Calculated properties

At the r2SCAN on r2SCAN+rVV10 geometries level, a free-standing (112) film of 8 cation layers cut from tetragonal (P42/nmc) HfO2 (indexed on a 3.6 × 3.6 × 5.2 Å cell, with 1 HF taken up on each face per 36 Å² cell) (remark: not checked against measurements; the bare film is only metastable; it may have no barrier to the lower form; only metastable) shows an adsorption energy per HF relative to the bare film (negative if favorable) of -3.183 eV.